C11H11N3O2 (P-1, No. 2)
functional: DFT-HSE06
calculated least direct gap: 1.93 eV
calculated band gap with spin-orbit coupling: 1.84 eV

BaAsO3 (P1)
functional: DFT-HSE06
calculated least direct gap: 5.13 eV
calculated band gap with spin-orbit coupling: 4.92 eV